Computed values

compound & symmetry & theory & result \\
\hline
VSi2O6 & Pbca & r²SCAN+U & electron density of states mass 13 m_e; effective density of conduction states at 300 K 1.2e+21 per cm³; distance to the next conduction band of its spin 0.00 eV; distance to the conduction bottom of the other spin 0.82 eV; hole mass 18 m_e; hole density of states mass 14 m_e \\
Rb$_3$RuOF$_5$ & I4mm & DFT-r2SCAN & electron density of states mass 23 m_e; effective density of conduction states at 300 K 2.8e+21 per cm³; distance to the next conduction band of its spin 0.00 eV; hole mass 23 m_e; hole density of states mass 13 m_e; effective density of valence states at 300 K 1.2e+21 per cm³ \\
Sr2Ni3F10 & C2/m & r²SCAN+U & electron density of states mass 13 m_e; effective density of conduction states at 300 K 1.2e+21 per cm³; distance to the next conduction band of its spin 0.01 eV; hole mass 21 m_e; hole density of states mass 18 m_e; effective density of valence states at 300 K 1.9e+21 per cm³ \\
Rb$_3$TiF$_7$ & P4/mbm & DFT-r2SCAN & electron density of states mass 42 m_e; effective density of conduction states at 300 K 6.9e+21 per cm³; distance to the next conduction band 0.00 eV; hole mass 5.8 m_e; hole density of states mass 22 m_e; effective density of valence states at 300 K 2.5e+21 per cm³ \\